Computed values

compound; symmetry; system; functional; remark; average inverse relaxation time for phonon-defect scattering at 2 THz (force-constant change ΔK only) [ns⁻¹]; average inverse relaxation time for phonon-defect scattering at 3 THz (force-constant change ΔK only) [ns⁻¹]; average inverse relaxation time for phonon-defect scattering at 4 THz (force-constant change ΔK only) [ns⁻¹]; average inverse relaxation time for phonon-defect scattering at 6 THz (force-constant change ΔK only) [ns⁻¹]; average inverse relaxation time for phonon-defect scattering at 8 THz (force-constant change ΔK only) [ns⁻¹]; average inverse relaxation time for phonon-defect scattering at 12 THz (force-constant change ΔK only) [ns⁻¹]
3C-SiC; F-43m; Sb on Si's site, charge +1, no free-carrier scattering, 1e20 defects/cm³; r2SCAN + T-matrix and Boltzmann transport; "this method missed its lab check on dopants that give free carriers; the defect's scattering is probably a little low"; 0.011; 0.080; 0.37; 3.7; 29; 18